DFT (LDA) predicts that a sheet of SnSe (in the GeSe lattice) has an ionization energy of 4.28 eV.

DFT-PBEsol gives a sheet of GeSe (biaxial strain ε∥ = +2%) an ionization energy of 4.60 eV.

DFT-PBEsol predicts that a sheet of HgGeS2 (in the HgGeSe2 lattice) (remark: doubtful) has an ionization energy of 5.93 eV.

DFT-PBE predicts that a sheet of MoS2 has an ionization energy of 5.95 eV.

HSE06@PBE predicts that a sheet of Ge4NH4I (remark: doubtful) has an ionization energy of 5.05 eV.

DFT-HSE06 gives a sheet of ordered TiS1.5Se0.5 an ionization energy of 6.71 eV.

DFT-PBEsol gives a sheet of MnBi2Te4 an ionization energy of 4.71 eV.

HSE06@PBE predicts that a sheet of GeS2 has an ionization energy of 6.29 eV.

SCAN gives a sheet of ordered MoS1.5Se0.5 (uniaxial ε = +0.75% along the shortest lattice translation) (remark: doubtful) an ionization energy of 5.76 eV.

DFT-PBE predicts that a sheet of CdTiCl6 has an ionization energy of 7.91 eV.

HSE06@PBE predicts that a sheet of SnS2 (+1.5% biaxial strain in its plane) has an ionization energy of 7.47 eV.

DFT-PBEsol predicts that a sheet of ordered W0.5Mo0.5O3 (in-plane uniaxial ε = +2%, ⊥ shortest lattice translation) (remark: doubtful) has an ionization energy of 8.71 eV.

MS2 predicts that a sheet of BiSb3Se6 (biaxial strain ε∥ = +2.25%) has an ionization energy of 5.67 eV.

DFT-PBE gives a sheet of PbCl2 (in the PbBr2 lattice) an ionization energy of 7.33 eV.

DFT-HSE06 predicts that a sheet of CrOCl (biaxial strain ε∥ = +0.8%) has an ionization energy of 7.66 eV.

DFT (LDA) gives a sheet of GeAsSe (+1% biaxial strain in its plane) an ionization energy of 5.87 eV.